first TS in the Si-Ge bond-breaking reaction of OH⁻(aq) with the SiGe model cluster SiH(GeH3)(SiH3)-GeH3, 3 further explicit waters, etchant at 1 mol/L, associative path; at this point: Si-O forms / B3LYP-D4/C-PCM / Si–Ge_LG distance (LG: leaving group) 2.385 angstrom / magnitude of the unstable-mode frequency 115 cm⁻¹ / forming Si–O bond distance 2.388 angstrom / bond angle between the attacking and departing groups 83 °
a free-standing (111) film of 5 cation layers cut from cubic (Fm-3m) ZrO2, with 1 HF taken up on each face per 45 Å² cell / r2SCAN+rVV10 (remark: not checked against measurements; the film left that phase as it relaxed, and what it became depends on the search) / average bond length of surface F bonded to 1 cation 1.93 angstrom / mean QTAIM charge of surface fluorine bonded to 1 cation -0.71 e / mean bond distance from surface O to its 3 nearest-neighbor cations 2.17 angstrom / average net atomic charge (Bader) of surface oxygen with 3 cation neighbors -1.33 e / mean bond distance from surface O to its 4 nearest-neighbor cations 2.23 angstrom / average net atomic charge (Bader) of surface oxygen with 4 cation neighbors -1.35 e
NbAs (space group I41md), substrate-free layer, 2.95 nm thick, parallel to the (001) plane, 20 atomic layers thick, inequivalent surfaces, Nb-terminated top covered by an ordered oxygen overlayer at 8.3 atoms nm⁻², T = 300 K, current ∥ the less conductive in-plane ⟨100⟩ axis / PBEsol on rescaled r2SCAN geometries (remark: not checked against measurements) / ballistic Landauer conductance per unit width at μ − EF = -0.2 eV 10.4 G₀/nm / ballistic Landauer conductance per unit width at μ − EF = -0.1 eV 8.27 G₀/nm / ballistic Landauer conductance per unit width at μ − EF = +0.1 eV 6.70 G₀/nm / ballistic Landauer conductance per unit width at μ − EF = +0.2 eV 9.52 G₀/nm
RuCp2 adsorbed on α-cristobalite SiO2(101) with 4.9 OCH3 per nm², molecular adsorption, coverage 0.61 nm⁻² / r2SCAN+rVV10 (remark: distant slab atoms move, so it may depend on the cell's size) / net atoms-in-molecules (Bader) charge on the adsorbate 0.02 e / adsorption-induced change in vacuum level, ΔE_vac 0.08 eV
Sr-Si co-doped h-BN-like GaN (8.33% Sr, 8.33% Si of cation sites), constrained to be planar, stress-free, Ga40Sr4Si4N48 SQS supercell, one configuration / LDA (remark: not checked against measurements) / total energy difference with respect to the wurtzite phase 437.7 meV per formula unit
amorphous In-Ga mixed oxide with a molar In-to-Ga ratio of 1:2, O atom (bonded to 1 In and 2 Ga; 3.09 Å from the defect) at an O vacancy holding one H (charge -1; as H on metal; the missing O was bonded to 2 In and 1 Ga; nearest metals In at 1.6 Å, Ga at 1.8 Å, In at 2.5 Å, Ga at 3.1 Å and Ga at 3.3 Å) / r2SCAN (remark: not checked against measurements; a learned potential made the glass; metals trap two of the electrons, and in HSE06 such forms are almost never as stable as charge +1; without the cell's charged background, about 0.2 eV higher per unit of positive charge; with the core hole its sign may differ) / initial-state O 1s core-level binding energy shift relative to the O average in the defect-free film -0.44 eV / defect-induced initial-state shift in the O 1s binding energy of the same atom -0.04 eV
Mn substituting for Cu at the coincidence interface of Al-terminated θ-CuAl2(001) with N-terminated WC-type TaN(0001), interfacial solute density of one atom per 1.08 nm², 3:15 surface cells in coincidence at 15°, TaN side strained by 0.1% and -3.7% / r2SCAN (remark: this method missed its lab check; an idealized interface, with no sites tried inside the TaN; the fracture surfaces are metastable; the conductor would break within itself first) / free-surface minus interface segregation energy per solute atom (Rice-Wang, negative = embrittling), with the solute on the CuAl2 fracture surface -0.20 eV / change in work of separation per unit area, solute on the CuAl2 fracture surface -0.03 J/m2
the product complex of the gas-phase ligand exchange Nb(CH3)3Cl2 + BH3 → NbH(CH3)2Cl2 + BH2CH3, singlet / PW6B95-D3(BJ)//ωB97X-D3(BJ) (remark: not checked against measurements) / H_rel (298 K, separated reactants as zero) -158.3 kJ mol⁻¹
m-HfO2(-111) surface with mixed hydroxylation, 2.3 bridging and 2.3 terminal OH per nm², reaction O-Hf(C5H5)(NMe2)2* + O → O-HfO(C5H5)(NMe2)* + NMe2 (ligand's substitution by a radical; following O-H* + HfCp(NMe2)3 → O-Hf(C5H5)(NMe2)2* + HNMe2; the grafted Hf is bonded to two O of the surface), 1.31 nm² slab cell / RPBE//r2SCAN+rVV10 (remark: not checked against measurements; other bonds change too) / net reaction energy including product desorption, from separated reactants to separated products -3.89 eV
Si–Ge bond oxidation by aqueous H2O2/NH3 in the Si(OH)3-GeH3 cluster model of SiGe, nonconcerted oxidation, 3 additional explicit H₂O, 1 M preformed etchant complex / ωB97M-V/SMD//B3LYP-D4 (remark: this method missed its lab check; ωB97M-V's barriers for Ge and SiGe are far above those from measured etch rates) / electronic part (gas phase) of the Gibbs activation barrier at 25 °C -3.2 kJ mol⁻¹ / solvation part of ΔG_act (continuum model, T = 25 °C) -17.7 kJ mol⁻¹ / ZPE contribution to ΔG‡ at 25 °C 15.2 kJ mol⁻¹ / thermal enthalpy term in the activation free energy at 25 °C -4.2 kJ mol⁻¹ / ΔG‡ − ΔH‡ at 25 °C (entropic term, −TΔS‡) 65.5 kJ mol⁻¹
AlN, boron replacing aluminum adjacent to yttrium replacing aluminum, charge -1, spin 1/2, about Cs symmetry, nucleus: N with 1 B at 1.52 Å, 2 Al at 1.86 Å and 1 Y at 2.17 Å, 1.52 Å from the atom with the most spin / HSE06 / nitrogen-14 hyperfine interaction tensor eigenvalue closest to zero 0.43 MHz / intermediate-magnitude principal value of the ¹⁴N hyperfine tensor 0.60 MHz / ¹⁴N hyperfine A-tensor eigenvalue with the largest absolute value 7.74 MHz / part of the ¹⁴N hyperfine constant a_iso due to core-electron spin polarization -1.64 MHz
a single Rh adatom at a close-packed step of V(110) / transition-state theory on PBEsol (remark: the same calculation in r2SCAN+rVV10 missed its lab check on barriers; the adatom is metastable, as it's lower once it enters or rearranges the surface; the prefactor is assumed, and may be tenfold off) / single-path rate of adatom descent at the step via atomic exchange at 25 °C 600000 s⁻¹ / single-path rate of adatom descent at the step via atomic exchange at 100 °C 1.2e+07 s⁻¹ / single-path rate of adatom descent at the step via atomic exchange at 250 °C 3.6e+08 s⁻¹ / single-path rate of adatom descent at the step via atomic exchange at 400 °C 2.4e+09 s⁻¹
unfunctionalized TiN(100), ordered monolayer of the thiol C7H8S (R-SH → RS* + ½ H2, R = benzyl), Γ = 4.48 molecules nm⁻², 2/cell / BEEF-vdW on rev-vdW-DF2 geometries (remark: this kind of calculation missed its lab check; such changes were mostly too negative) / Φ_coated − Φ_uncoated 1.32 eV
amorphous In-Ga-Zn oxide (In:Ga:Zn = 5:1:6), O atom (neighbours Zn at 2.03 Å (which has 5 O), In at 2.06 Å (5 O), In at 2.14 Å (5 O), In at 2.34 Å (6 O)), defect-free, quenched sample 5 / r2SCAN (remark: not checked against measurements; a learned potential made the glass) / initial-state O 1s core-level binding energy shift relative to the O average in the defect-free film 0.05 eV
bixbyite In2O3 (space group Ia-3), Zr on In's site next to interstitial O, charge 0, spin 1/2, on the In site with 6 O at a mean 2.19 Å, about C1 symmetry / PBEsol on HSE06 geometries (remark: this charge is never the stable one) / total indium spin population 0.00 electrons / total oxygen spin population 1.01 electrons / total zirconium spin population -0.02 electrons
layer of N adatoms on the stepped Mo(321) face, 10.8 N atoms per nm² / RPBE on rescaled rev-vdW-DF2 geometries (remark: the same calculation in rev-vdW-DF2 missed its lab check on pure metals) / mean adsorption energy per adsorbed N atom with respect to gaseous NH3 minus 3/2 H2, negative = exothermic -0.33 eV